formula	system	theory	remark	²⁷Al principal hyperfine constant Aii (smallest in magnitude) [MHz]	aluminum-27 A-tensor principal value ranked second by magnitude [MHz]	largest-magnitude principal component of A(²⁷Al) [MHz]
alpha-alumina	point defect Mo_i, charge +1, spin 1/2, about Ci symmetry, nucleus: Al with 6 O at 1.84 to 1.98 Å, 3.69 Å from the atom with the most spin, mean of 2 alike	HSE	the isotropic part lacks core polarization	2.55	2.62	4.23